Simulation summary

gaseous AlHFCl, name: chlorofluorohydridoaluminium | binary-encounter-Bethe (BEB) theory on G0W0 levels//ωB97X-D3(BJ) (remark: not checked against measurements) | total electron-impact ionization cross section at 200 eV 5.69 Å² | total electron-impact ionization cross section at 500 eV 3.38 Å² | total electron-impact ionization cross section at 1000 eV 2.06 Å²
gaseous AlF(OH)2, name: fluorodihydroxoaluminium | binary-encounter-Bethe (BEB) theory on G0W0 levels//ωB97X-D3(BJ) (remark: not checked against measurements) | total electron-impact ionization cross section at 200 eV 6.42 Å² | total electron-impact ionization cross section at 500 eV 4.04 Å² | total electron-impact ionization cross section at 1000 eV 2.52 Å²
gaseous InF2(OH), name: difluoro(hydroxo)indium | binary-encounter-Bethe (BEB) theory on G0W0 levels//ωB97X-D3(BJ) (remark: not checked against measurements) | total electron-impact ionization cross section at 200 eV 7.60 Å² | total electron-impact ionization cross section at 500 eV 5.04 Å² | total electron-impact ionization cross section at 1000 eV 3.22 Å²